DFT (r2SCAN) gives an I atom occupying a Br lattice site (site 3 of 4) in Sc7CBr12 [R3, no. 146] (1 in 24) a cell length a of 13.83 Å, a c-axis lattice parameter of 9.263 Å, an average distance from the impurity site to the 3 nearest atoms of 2.974 Å and a ΔV_atom/V_atom of 1.429 %.

r2SCAN+rVV10 gives FeSeO4 [Pmn21] (remark: not the ground state) a theoretical energy band gap of 0.52 eV.